Calculated properties

Within HSE06, MgZnSe₂ [No. 31] (at the lattice parameters of MgCdSe₂) is found to have a theoretical Eg (direct) of 1.988 eV. Ti3GaB [Cmcm] was studied in HSE06, where its ΔHf equals -0.52 eV per atom. CsLaO2 [R-3m] was studied in r²SCAN, where its theoretical Eg (direct) equals 3.023 eV. Within PBEsol+U, Ba3Sc2Cu2O5S2 [I4/mmm] is found to have a me* of 0.44 m_0. Cs₂H₂FCl₃ [No. 42] was studied in GW (G0W0@r2SCAN), where its theoretical VBM–CBM gap equals 7.79 eV. carbon dioxide phase I was studied in LDA, where its theoretical Eg (direct) equals 6.816 eV. ZrSiC2 [P63mc] (-2.25% biaxial strain in the (0001) plane, other dimensions held) was studied in PET-OMat-S (machine-learned potential), where its E(ε) − E(0) equals 15.46 meV atom⁻¹ and its mean in-plane normal stress in the tension-positive convention equals -8.504 GPa. Within PET-MAD-S 1.6 (machine-learned potential), KBaBi [F-43m] is found to have a ΔHf of -0.92 eV per atom.